Computed values

| compound | symmetry | case | functional | adsorption energy of F by r2SCAN [eV] |
|---|---|---|---|---|
| Zr2Co3Ga | P63/mmc | (10-10) surface, slab: large | DFT-r2SCAN | -2.48 |
| Zr4MnCu | P4/mcc | (100) surface | DFT-r2SCAN | -2.78 |
| Hf8N5 | P-4m2 | (001) surface | DFT-r2SCAN | -2.333 |
| B19 IrW | Pmma | - | DFT-r2SCAN | -0.628 |